Q: What does r2SCAN give for the barium scandium manganese oxide Ba$_{2}$ScMn$_{3}$O$_{8}$ in #123?
A: The total magnetic moment per atom is 0.86 μ_B/atom.

Task: estimate the r2SCAN result for antifluorite K$_{2}$ReBr$_{6}$ (remark: not the ground state).
Answer: total magnetic moment per atom 0.33 μ_B/atom

Q: What does r2SCAN give for the manganese iron oxide Mn$_{6}$FeO$_{8}$ in #12?
A: The total magnetic moment per atom is 1.32 μ_B/atom.

Q: What does r2SCAN give for SrNi2Cr2O8 in P1?
A: The total magnetic moment per atom is 0.46 μ_B/atom.

Task: estimate the PBE+U result for intermetallic Eu$_{3}$Pd$_{4}$Cd$_{8}$ in #225.
Answer: total magnetic moment per atom 1.46 μ_B/atom

Task: estimate the PBE+U result for the lithium strontium vanadium oxide LiSr$_{3}$VO$_{6}$ in #167.
Answer: total magnetic moment per atom 0.00 μ_B/atom

Q: What does PBEsol give for the strontium magnesium nickel oxide SrMgNi$_{4}$O$_{8}$ in #119 (spins ferromagnetic)?
A: The total magnetic moment per atom is 0.29 μ_B/atom.

Task: estimate the PBE result for intermetallic Mn$_{6}$FeNi$_{7}$ in #123 (-1.5% biaxial strain in the (001) plane).
Answer: total magnetic moment per atom 2.13 μ_B/atom

Task: estimate the rSCAN result for ordered Ba$_{0.5}$Sr$_{0.5}$MnO$_{3}$ in #123 (remark: not the ground state).
Answer: total magnetic moment per atom 0.62 μ_B/atom

Q: What does LDA give for intermetallic MnFe$_{2}$Co$_{4}$Ni$_{5}$ in #47 (+3.6% uniaxial strain along [001], other dimensions held)?
A: The total magnetic moment per atom is 1.33 μ_B/atom.

Task: estimate the PBE result for cubic Laves phase Be$_{2}$Ti (at 9 GPa).
Answer: total magnetic moment per atom 0.37 μ_B/atom

Q: What does PBE give for the manganese vanadium oxide MnVO$_{3}$ in #148 (on the lattice of MnNiO3)?
A: The total magnetic moment per atom is 0.79 μ_B/atom.